crystal  symmetry  method  remark  energy of mixing from PdAu6 and PdCu6 in the P4/mmm structure [meV/atom]
Au2Cu4Pd  P-4m2, no. 115  BLYP  doubtful: it includes the strain energy of another functional's geometry  -35.41
Au4Cu2Pd  P4/mmm, no. 123  SevenNet-l3i5 (machine-learned potential)  -  -45.68